Calculated properties

Formula & Symmetry & Case & Theory & Remark & Result \\
\hline
rock-salt chromium mononitride & - & (001) face, 6.1 Å film & r2SCAN meta-GGA & not the ground state; doubtful & work function φ 3.9 eV \\
ZrTi3N4 & I4/mmm & O substituting for N (next to 4 Ti and 2 Zr), 1 in 16 & r2SCAN meta-GGA & - & substitution energy E$_{sub}$ -1.7 eV \\
tetragonal Nb$_5$IrRh$_4$ & P4/mmm, No. 123 & (110) face, 8.0 Å film & GAM & doubtful: it includes the strain energy of another functional's geometry & surface energy per unit area 2.8 J m-2 \\
orthorhombic MoCoNi$_2$Si$_5$ & Imm2, No. 44 & (010) face, 5.7 Å film & r2SCAN+rVV10 & - & electronic density of states near the Fermi level (within about 0.2 eV) 0.370 states/eV per atom \\